First-principles data

r²SCAN, averaged at 300 K run on GeCl2 [Pnma, #62] finished: average effective mass of holes = 2.29 m_0
r2SCAN meta-GGA run on CsTaI6 [R-3, #148] finished: magnetic moment per atom = 0.0 Bohr magnetons per atom
Boltzmann equation in PET-MAD, on a structure that the potential relaxed and DFT didn't run on NaCa3SiAs [R3m, #160], temperature: 300 finished: average κL at 300 K (MLIP, BTE) = 3.84 W/(m·K), κph at 300 K along the most thermally conductive direction, from the BTE using a machine learning potential (MLP) = 3.86 W/(m·K), LTC in the most thermally resistive direction at 300 K from the phonon Boltzmann equation with MLIP force constants = 3.80 W/(m·K), lattice thermal conductivity anisotropy ratio κ_max/κ_min at 300 K (BTE, machine-learned potential) = 1.02, directionally averaged lattice thermal conductivity κL of the isotopically pure crystal at 300 K from the phonon BTE with an ML potential = 3.87 W/(m·K), mean relative phonon linewidth at 300 K (BTE, machine-learning potential) = 1.9 %
r2SCAN meta-GGA run on L21 HfMnRh2 finished: formation energy from the elements = -0.8 eV atom⁻¹
r2SCAN meta-GGA run on LiCa2Ta3O10 [I-4m2, #119] finished: minimum interband spacing to the next-higher band over near-edge electron states = 0.24 eV, minimum energy spacing between the highest and second-highest valence bands near the band edge = 0.01 eV
r²SCAN+rVV10 run on SnNbSe2 [P-6m2, #187] finished: formation energy from the elements = -0.8 eV atom⁻¹
r2SCAN meta-GGA run on KY(TeO3)2 [P21/c, #14] finished: crystallographic density Dx = 4.62 g cm⁻³, energy above the convex hull of competing phases = 23 meV per atom, cohesive energy Ec = 4.67 eV atom⁻¹
r²SCAN with independent particles and HSE06's gap, at 589 nm run on hexagonal InGaO3 [P63/mmc, #194] finished: birefringence at 589 nm (if below the direct band gap) = 0.013, refractive index at 589 nm (for photon energies below the direct gap) = 1.98
DFT (PBEsol) run on LiCdInS2 [P3m1, #156] finished: volume per atom = 23 Å³/atom
r2SCAN meta-GGA run on Cd4Al6O12S [I-43m] finished: formation energy from the elements = -2.6 eV atom⁻¹
HSE06 hybrid DFT run on La2Sn2O7 [Fd-3m, #227] finished: calculated bandgap energy = 4.4 eV [experimental value: band gap 4.3 eV (pyrochlore)]
r2SCAN meta-GGA run on CsZnSb(SO4)3 [P63] finished: maximum longitudinal piezoelectric constant e33 = 1.03 C m⁻², maximum e31,f = 0.53 C m⁻², highest thin-film figure of merit for energy harvesting (e31,f²/ε) = 2.6 GPa
r²SCAN+rVV10 run on RaGa2Te4 [I422] finished: static dielectric constant = 11
r²SCAN+rVV10 run on Sr3OI3Cl [P-1, #2] finished: volume per atom = 34 Å³/atom
r²SCAN+D4 run on Lu2C3Cl2 [P-3m1, #164] finished: volume per atom = 19 Å³/atom
HSE06, on the structure from r²SCAN, of the electrons alone, at long wavelengths run on Na3BO3 [Cmc21] finished: HSE06 refractive index = 1.511, Δn (HSE06) = 0.063
the Bethe-Salpeter equation (on r²SCAN's bands) run on (BrCl)2(BrF3) [P1], gap: HSE06 finished: Eb^BSE (lowest singlet exciton) = 1.766 eV, energy offset ΔE of the lowest optically bright exciton from the lowest singlet state = 334 meV, E(first non-dark singlet) − E(S1) = 0.000 meV, total oscillator strength per unit volume of the lowest-energy bright exciton = 0.23 per nm³, polarization-maximized oscillator strength of the lowest bright excitonic transition = 0.7 per nm³, E(S1) − E(T1) = 740.9 meV
r2SCAN meta-GGA run on BaMgGa [P4/nmm, #129] finished: crystallographic density Dx = 4.18 g cm⁻³, energy above the convex hull of competing phases = -23 meV per atom, cohesive energy Ec = 2.57 eV atom⁻¹, D(EF) = 0.69 per eV per atom
r2SCAN meta-GGA run on Pd5AgP [P4/mmm, #123] finished: intrinsic (phonon-limited) resistivity along the easy transport direction at 300 K = 9.11 uOhm cm, resistivity anisotropy ρ_max/ρ_min = 1.21, phonon-limited resistivity at 77 K from the Ziman formula (r2SCAN) = 1.61 uOhm cm, phonon-limited (1/ρ)(dρ/dT) at T = 300 K from r2SCAN = 0.362 % per K, electron transport lifetime τtr at 300 K (Drude model, r2SCAN) = 20.5 fs, ħω_p (r²SCAN) = 4.97 eV
HSE06 hybrid DFT run on Cs2ZrO2F2 [I4/mmm, #139] finished: calculated bandgap energy = 4.5 eV
the Bethe-Salpeter equation (on r²SCAN's bands) run on Cs2TeO3 [P321] finished: Eb^BSE (lowest singlet exciton) = 1.660 eV, energy offset ΔE of the lowest optically bright exciton from the lowest singlet state = 0.000 meV, total oscillator strength per unit volume of the lowest-energy bright exciton = 0.56 per nm³, E(S1) − E(T1) = 731.2 meV
r2SCAN meta-GGA run on NaSn [Cmcm, #63] finished: magnetic moment per atom = 0.0 Bohr magnetons per atom
r²SCAN with independent particles and HSE06's gap run on BeWO4 [I41/amd, #141] finished: Abbe's number = 18.3
HSE06 hybrid DFT run on Na2(NO2)(NO3) [P1] finished: calculated bandgap energy = 4.5 eV
r2SCAN meta-GGA run on CaSnP2Se6 [Pc, #7] finished: optical dielectric constant = 7.59, lowest optical phonon frequency at Γ = 32 cm⁻¹, maximum zone-center phonon frequency with LO-TO splitting = 480 cm⁻¹
DFT (PBEsol) run on Ca2Mg4Cd5 [Ibam, #72] finished: formation energy from the elements = -0.2 eV atom⁻¹
an independent-particle absorption spectrum (r²SCAN, shifted to HSE06's gap) run on Zn2GeS4 [I-4] finished: birefringence at 589 nm = 0.031, n at 589 nm = 2.49, calculated offset of the absorption edge above Eg = 0.05 eV
r2SCAN meta-GGA run on DyPdSb [P63mc, #186] finished: formation energy from the elements = -1.2 eV atom⁻¹
r2SCAN meta-GGA run on ZnInGaSe4 [I-4, #82] finished: magnetic moment per atom = 0.0 Bohr magnetons per atom
r2SCAN meta-GGA run on NaPF6 [P312, #149] finished: magnetic moment per atom = 0.0 Bohr magnetons per atom
r2SCAN meta-GGA run on 1T-TaSe2 [P-3m1, #164] finished: rms Fermi velocity = 5.94 10⁵ m/s, in-plane ⟨ωp⟩ (r2SCAN) = 5.24 eV
r²SCAN+D4 run on Li3H(OH)2 [P21/m] finished: formation energy from the elements = -1.3 eV atom⁻¹